Calculated properties

triclinic Ru$_5$Nb$_2$Ti$_3$ (P$\bar{1}$), Hf on the Nb site, 1 in every 6 substituted; r²SCAN+SOC (remark: doubtful: it includes the strain energy of another functional's geometry); ΔE$_{sub}$: -1.11 eV
antiperovskite InNi$_3$N; r²SCAN+rVV10; near-Fermi-level density of states (DOS, window half-width ≈ 0.4 eV): 0.395 states/eV per atom
monoclinic InScY$_2$N$_4$ (C2/m); HSE06; calculated largest energy gap near the Fermi level: 1.931 eV; calculated occupied-unoccupied gap: 1.931 eV
tetragonal In$_4$AsSb$_3$ (I$\bar{4}$2m), neutral In-on-As antisite, 32-atom host supercell, chemical potentials taken from the elemental phases; r²SCAN+SOC (remark: doubtful: it includes the strain energy of another functional's geometry); formation enthalpy: 1.40 eV
tetragonal Au$_2$NiMo (P4mm), (110)-oriented surface, slab thickness = 3.9 Å; r2SCAN; electron work function: 4.79 eV
CdGa2HfO6 (P-3m1); r2SCAN; calculated energy gap: 1.71 eV
tetragonal Rb$_4$CsBr$_5$ (I4/mmm), (110)-oriented surface, slab thickness = 13.9 Å; r2SCAN; IP: 5.97 eV
AgSn2 (I4/mmm), neutral Sn-on-Ag antisite, 27-atom cell; HSE06; near-Fermi-level density of states (DOS, window half-width ≈ 0.4 eV): 0.358 states/eV per atom
ε-HFeO2 (Pmn21), (100) surface, 8.3 Å film; PBEsol (remark: doubtful: the cell isn't fully relaxed); electron work function: 5.50 eV
cubic RhNaRb$_2$F$_6$ (Fm$\bar{3}$m), (110)-oriented surface, slab thickness = 12.0 Å; r2SCAN; IP: 5.40 eV
orthorhombic ZnCdO$_2$ (Cmc2$_1$), (010)-oriented surface, slab thickness = 19.0 Å; HSE06; average nearest-neighbour interatomic distance: 2.015 angstrom; slab thickness d between the centres of the outermost atoms: 17.55 angstrom; shortest interatomic distance: 1.930 angstrom
tetragonal Ir$_2$Zr$_2$La (I4/mmm), neutral La-on-Zr antisite, 25-atom supercell; PBEsol; near-Fermi-level density of states (DOS, window half-width ≈ 0.4 eV): 0.753 states/eV per atom
NbVO5 (P4/nmm); SevenNet-l3i5+D3(BJ) (machine-learned potential); C$_{44}$: 33.70 GPa; ν (Hill average): 0.303; polycrystalline longitudinal sound velocity: 6.097 km/s; aggregate shear-wave velocity V$_S$: 3.242 km/s; Debye temperature derived from elastic moduli: 449.6 K
Sc10SbAs7Se2 (Pm); PET-OMAD-S (machine-learned potential); bulk modulus: 84 GPa
Fe3As (Pm-3m), (111) surface, 4.1 Å film; r²SCAN+rVV10 (remark: doubtful); electron work function: 4.53 eV
orthorhombic SnGe$_3$O$_8$ (Pmmm), Al on the Ge site (site 3 of 3), 1 in every 9 substituted; LDA (remark: doubtful); net magnetic moment of the simulation cell (spin only): 0.002 Bohr magnetons; largest single-site spin moment (m$_{max}$): 0.000 Bohr magnetons
monoclinic AlCuAg$_2$ (P2/m), neutral Al vacancy, 32-atom host supercell, chemical potentials taken from the elemental phases; vdW-DF (remark: doubtful: it includes the strain energy of another functional's geometry); formation enthalpy: 0.69 eV
tetragonal In$_3$Sc$_2$ (P4/m), (100)-oriented surface, slab thickness = 10.6 Å; r2SCAN; average nearest-neighbour interatomic distance: 3.057 angstrom; slab thickness d between the centres of the outermost atoms: 9.762 angstrom; shortest interatomic distance: 2.973 angstrom
monoclinic MnMgRbCl$_6$ (C2), (100)-oriented surface, slab thickness = 9.8 Å; HSEsol; EA: 6.16 eV
tetragonal Co$_2$Sr$_3$O$_4$Cl$_2$ (I4/mmm); HSE06; calculated energy gap: 0.00 eV
trigonal Ag$_2$Pt (P$\bar{3}$m1), (10$\bar{1}$1)-oriented surface, slab thickness = 4.6 Å; MGGAC; near-Fermi-level density of states (DOS, window half-width ≈ 0.2 eV): 0.443 states/eV per atom
tetragonal GaAgCa$_2$Se$_4$ (I$\bar{4}$2m); PET-OMat-S (machine-learned potential); C$_{44}$: 5.50 GPa; highest Gamma-point phonon wavenumber of the calculated cell: 216.1 cm⁻¹; ν (Hill average): 0.416; polycrystalline longitudinal sound velocity: 3.492 km/s; aggregate shear-wave velocity V$_S$: 1.321 km/s; Debye temperature derived from elastic moduli: 142.5 K
cubic ReRb$_2$Cl$_6$ (Fm$\bar{3}$m), (111)-oriented surface, slab thickness = 23.0 Å; HSE06 (remark: not the ground state); surface energy per unit area: 0.06 J/m²
monoclinic GaAl$_3$In$_6$P$_{10}$ (C2); GFN1-xTB (tight binding); G$_{Hill}$: 29.08 GPa; polycrystalline Young's modulus (Hill): 76.70 GPa; highest Gamma-point phonon wavenumber of the calculated cell: 378.3 cm⁻¹; alloy formation enthalpy from the I$\bar{4}$m2 parent compounds In$_3$Ga$_2$P$_5$ and In$_3$Al$_2$P$_5$: -10.90 meV per atom; ν (Hill average): 0.319; hardness (Vickers, empirical estimate): 4.391 GPa
hexagonal In$_2$Pt$_4$YCa (P$\bar{6}$m2), (11$\bar{2}$0)-oriented surface, slab thickness = 4.5 Å; HSE12; electron work function: 3.84 eV
monoclinic PtPd$_3$Nb$_4$Ge$_4$ (Pm); r2SCAN; formation energy: -0.54 eV per atom
Sn3Ge11Si2 (P3m1), In substituting for Sn (site 1 of 3), 1 in 9; r2SCAN (remark: doubtful); net magnetic moment of the simulation cell (spin only): 0.107 Bohr magnetons; largest single-site spin moment (m$_{max}$): 0.011 Bohr magnetons
tetragonal PtLa$_8$Ge$_5$ (I$\bar{4}$); HISS+SOC (remark: doubtful); calculated occupied-unoccupied gap: 0.081 eV
La3Sb (Pm-3m), neutral N interstitial, 32-atom cell; r²SCAN+SOC; near-Fermi-level density of states (DOS, window half-width ≈ 0.4 eV): 1.118 states/eV per atom
triclinic Cd$_4$Zn$_2$S$_5$Se (P1); AM05; formation energy: -0.63 eV per atom
monoclinic InAuPd$_4$ (C2/m); r²SCAN+SOC (remark: doubtful: it includes the strain energy of another functional's geometry); formation energy: -0.36 eV per atom
rhombohedral Bi$_6$In$_{12}$Ag (R$\bar{3}$); r2SCAN (remark: doubtful: it includes the strain energy of another functional's geometry); formation energy: 0.09 eV per atom